Simulation summary

compound, symmetry, case, method, remark, result
hexagonal TiVInC, P63mc, "v_C×, 32-atom simulation cell", PBEsol+DMFT, -, largest long-lived d-shell local moment in the paramagnetic state 0.668 μ_B; maximum equal-time d-shell moment 1.971 μ_B
tetragonal Ba4SnP, P4/mmm, "(101)-oriented surface, d_slab = 13.7 Å", r²SCAN+SOC, -, DOS within ~0.2 eV of EF 0.578 states/eV per atom
tetragonal Ag8Sn, I4/mmm, -, DFT (PBEsol), doubtful, DOS within ~0.2 eV of EF 0.238 states/eV per atom
monoclinic ordered Mg2SeI1.5Br0.5, Cm, -, r²SCAN+D3(BJ), -, direction-averaged hole mass mh (harmonic mean) 0.605 m0; Voigt–Reuss–Hill shear modulus 14.82 GPa; Hill Young's modulus EH 37.17 GPa; ΔH_mix relative to Mg2SeI2 (P-3m1) and Mg2SeBr2 (P-3m1) 3.148 meV atom⁻¹; ν (Hill average) 0.254
Pd2CuSn, P4/mmm, "neutral Cu-on-Sn antisite, 32-atom cell", r²SCAN+D3(BJ), -, DOS within ~0.4 eV of EF 0.376 states/eV per atom
Mg5Sn2, Ibam, -, PET-OMat-S (machine-learned potential), -, min. optical phonon freq. at Γ (imag. as negative) 38.75 cm-1
orthorhombic La2IrIn8, Cmmm, "Hf_La, 1 in every 6 substituted", HSEsol, -, DOS within ~0.4 eV of EF 0.326 states/eV per atom
rhombohedral Pt3PdS8, R-3m, -, HLE17, -, computed Eg 0.68 eV
orthorhombic ordered Mo0.5W0.5Pt2, Pmmn, -, DFT-LDA, -, DOS within ~0.4 eV of EF 0.562 states/eV per atom
tetragonal Ir2Ni3Cu3Al8, P4mm, -, HSE06 hybrid DFT, -, DOS within ~0.4 eV of EF 0.252 states/eV per atom
cubic Cs2KCrBr6, Fm-3m, "(110)-oriented surface, d_slab = 15.7 Å", DFT (PBEsol), -, E_vac − E_VBM 5.26 eV
monoclinic Sr2Cu2BiSb, C2/m, -, optB88-vdW, doubtful: it includes the strain energy of another functional's geometry, enthalpy of formation -0.69 eV/atom
monoclinic ordered Sn0.25Ge0.75O2, P2/m, "Se_O (site 3 of 4), 1 in every 32 substituted", AM05, doubtful, computed largest gap near EF 0.544 eV
tetragonal ordered Hf0.5Zr2.5In2, P4/mmm, "(110)-oriented surface, d_slab = 8.8 Å", HISS, doubtful: it includes the strain energy of another functional's geometry, surface energy 1.59 J/m^2
hexagonal HfPdZn4, P6/mmm, "B_i×, 36-atom simulation cell", r²SCAN+SOC, -, DOS within ~0.4 eV of EF 0.306 states/eV per atom
orthorhombic TiAu2Zn2, Cmcm, "(001)-oriented surface, d_slab = 6.5 Å", HSE06 hybrid DFT, -, work function φ 4.37 eV